First-principles data

formula & symmetry & case & functional & mean density of states in a window of roughly ±0.2 eV centred on E$_F$ [states/eV per atom] \\
\hline
(100)-oriented RuGeSi surface & P4/nmm & 10.2 Å thick layer & rev-vdW-DF2 & 0.373 \\